Calculated properties

HSE06+D3 predicts that Cs$_3$AgZnGaSb$_3$ in Pmn2$_1$ has a ρ of 5.93 g/cm^3 and a formation energy ΔE$_{cp}$ relative to the most competing phases of 12 meV per atom.

the bands' velocities (r²SCAN, with PBEsol's spin-orbit correction) predicts that Cs3In6Sb2As4 in Immm (spin-orbit: if heavy) has a Drude plasma frequency from r2SCAN, SOC-corrected where applicable of 3.61 eV.